We ran MACE-MPA-0 (machine-learned potential) on trigonal tin germanide (Sn3Ge5) (P3m1, #156) (+0.75% uniaxial strain along [11-20]) and found that its energy relative to the unstrained cell is 0.281 meV/atom and its uniaxial stress, positive in tension is 0.430 GPa.

When trigonal GaInNAs (P3m1, #156) (+2.4% uniaxial strain along [1-100]) is calculated with revTPSS (remark: doubtful: it includes the strain energy of another functional's geometry), the energy relative to the unstrained cell is 2.190 meV/atom.

We ran PET-OMat-S (machine-learned potential) on a sheet of WTe2 (+3% uniaxial strain in its plane, at right angles to a shortest lattice vector) and found that its energy relative to the unstrained cell is 10.22 meV/atom and its uniaxial stress, positive in tension is 2.951 N/m.

We ran GGA-PBEsol on cubic lithium zinc phosphide (LiZnP) (F-43m, #216) (-0.5% uniaxial strain along [001]) and found that its energy relative to the unstrained cell is 0.250 meV/atom.

When rhombohedral gallium aluminum phosphide (GaAlP2) (R3m, #160) (+3% biaxial strain in the (11-20) plane, other dimensions held) is calculated with MACE-MPA-0 (machine-learned potential), the energy relative to the unstrained cell is 23.07 meV/atom and the mean in-plane stress, positive in tension is 5.596 GPa.

We ran GGA-PBEsol on HfGe4SiN8 (R3m) (+1.6% biaxial strain in the (10-10) plane, other dimensions held) and found that its energy relative to the unstrained cell is 8.649 meV/atom and its mean in-plane stress, positive in tension is 8.264 GPa.

When orthorhombic lutetium germanide (LuGe2) (Cmmm, #65) (+2% biaxial strain in the (100) plane, other dimensions held) is calculated with SevenNet-l3i5 (machine-learned potential) (remark: doubtful: it relaxed to a cell whose proportions differ from the given one's by over 8%), the energy relative to the unstrained cell is 7.498 meV/atom and the mean in-plane stress, positive in tension is 2.823 GPa.

When ZrNbN2 (P-6m2) (+1% biaxial strain in the (0001) plane) is calculated with MACE-MPA-0 (machine-learned potential), the energy relative to the unstrained cell is 3.946 meV/atom and the mean in-plane stress, positive in tension is 5.514 GPa.

When Mg2Cd2S3Se (Cmmm) (+2% biaxial strain in the (010) plane) is calculated with PET-OMAD-S (machine-learned potential), the energy relative to the unstrained cell is 6.563 meV/atom and the mean in-plane stress, positive in tension is 2.594 GPa.

When orthorhombic PdAuSn8 intermetallic (C222, #21) (+1.6% biaxial strain in the (010) plane) is calculated with rSCAN (remark: doubtful), the energy relative to the unstrained cell is 3.887 meV/atom.

When monoclinic aluminum gallium oxide (Al3GaO6) (Cm, #8) (+4.5% biaxial strain in the (010) plane) is calculated with PET-OMAD-S (machine-learned potential), the energy relative to the unstrained cell is 46.82 meV/atom and the mean in-plane stress, positive in tension is 15.83 GPa.

When trigonal cadmium mercury sulfide (CdHgS2) (P3m1, #156) (-3.6% biaxial strain in the (10-10) plane) is calculated with Stillinger-Weber (force field), the energy relative to the unstrained cell is 25.56 meV/atom and the mean in-plane stress, positive in tension is -4.686 GPa.